compound & case & method & remark & result \\
\hline
O vacancy with extra NH, near the a-Al$_{2}$O$_{3}$/a-InGa$_{3}$Zn$_{2}$O$_{8}$ interface & in the amorphous Al$_{2}$O$_{3}$, 0.7 Å away from interface 1 & HSE06 & one site in one model; a metastable level; includes a wider rearrangement of the stack; this method missed its lab check & (+2/+1) charge transition level above the VBM of amorphous InGa$_{3}$Zn$_{2}$O$_{8}$ 2.43 eV \\
substitutional C on an O site with added H near the amorphous HfO$_{2}$/amorphous InGa$_{3}$Zn$_{2}$O$_{8}$ interface & in the amorphous InGa$_{3}$Zn$_{2}$O$_{8}$, 6.8 Å away from interface 2 & HSE06 & one site in one model; one charge is only metastable; includes a wider rearrangement of the stack; an unsure charge correction; its depth differs with its charge; this method missed its lab check & (+5/+4) charge transition level above the VBM of amorphous InGa$_{3}$Zn$_{2}$O$_{8}$ 3.96 eV \\